crystal	space group	case	theory	result
Ba2LaInS5	Cmc21	-	HSE06	electronic permittivity 5.23; refractive index 2.29; birefringence 0.070; reflectance below the gap 0.153; electronic polarisability 34.6 Å³ per formula unit
Sr₇H₁₂Cl₂	P6̄	-	r2SCAN	nearest neighbours (Sr–H) 2.39 Å; nearest neighbours (Sr–Cl) 3.11 Å
CaLa2ZrO6	R3	-	r2SCAN	rms displacement along one axis at 298 K (Ca) 0.074 Å; rms displacement along one axis at 298 K (La) 0.078 Å; rms displacement along one axis at 298 K (Zr) 0.065 Å; rms displacement along one axis at 298 K (O) 0.092 Å
Ag₂FeInO₄	P3̄m1	T = 600 K	r²SCAN+U	frequency below which heat is carried (50%) 75 cm-1; frequency below which heat is carried (90%) 201 cm-1